DFT results

According to OFR2, ordered NbCo2Al0.5Ga0.5 (I-4m2) has a N(E) within ~0.4 eV of EF of 0.734 states/eV per atom.